Simulation summary

Within r²SCAN+rVV10, SrGd2O4 (100) on top of Ge (111), coincidence cell 3 is found to have a work of separation W_sep of 0.993 J m-2, a d_min (film–substrate) of 1.87 Å and an interfacial dipole shift of -2.71 eV.

Within r²SCAN+rVV10, Cu(111) on N-ended Ta2N(0001) (ε-Fe2N structure) is found to have a work of separation W_sep of 1.98 J m-2, an adhesion work (no more than twice the surface energy of the metal) of 1.98 J m-2, a contact angle θ of 86.2 degrees and an interfacial separation of 1.56 Å.

Within r²SCAN+rVV10, F-43m InSb(100) on Fm-3m MgO(100) is found to have a work of separation W_sep of 0.455 J m-2, a d_min (film–substrate) of 2.35 Å and an interfacial dipole shift of 1.37 eV.

TaRu (101) on top of CeO2 (110) was studied in r²SCAN+rVV10 (remark: this method failed a lab check: work of separation), where its work of separation W_sep equals 2.64 J m-2.

Within r²SCAN+rVV10, Im-3m Na(110) on P63/mmc MnSb(10-10) is found to have a work of separation W_sep of 1.28 J m-2, a d_min (film–substrate) of 3.07 Å and a Φ(Na) − Φ(MnSb) of -1.65 eV.

Within r²SCAN+rVV10, Xe (110) on top of Gd2O3 (110) is found to have a work of separation W_sep of 0.183 J m-2, a d_min (film–substrate) of 3.36 Å and an interfacial dipole shift of -0.135 eV.

CuTe (001) on top of InP (110) was studied in r²SCAN+rVV10 (remark: this method failed a lab check: work of separation), where its work of separation W_sep equals 0.245 J m-2.

Within r²SCAN+rVV10, Al (100) on top of K (100), coincidence cell 2 is found to have a work of separation W_sep of 0.648 J m-2, a d_min (film–substrate) of 3.23 Å and a Φ(Al) − Φ(K) of 2.08 eV.

Within r²SCAN+rVV10, Im-3m V(100) on P63/mmc MgMoN2(10-12) (remark: this method failed a lab check: work of separation) is found to have a work of separation W_sep of 5.33 J m-2.

RbTmS2 (0001) on top of CuAlSe2 (101) was studied in r²SCAN+rVV10, where its work of separation W_sep equals 0.266 J m-2, its d_min (film–substrate) equals 3.33 Å and its interfacial dipole shift equals -2.82 eV.

Within r²SCAN+rVV10, Ag3PS4 (010) on top of BaSnF6 (11-20) is found to have a work of separation W_sep of 0.231 J m-2, a d_min (film–substrate) of 2.68 Å and an interfacial dipole shift of -0.121 eV.

Within r²SCAN+rVV10, MgIn2S4 (100) on top of Si (100) is found to have a work of separation W_sep of 1.55 J m-2, a d_min (film–substrate) of 2.13 Å and an interfacial dipole shift of 0.750 eV.